Within rVV10, TaNb3C2Se4 [Cm] is found to have an energy of formation of -0.76 eV/atom.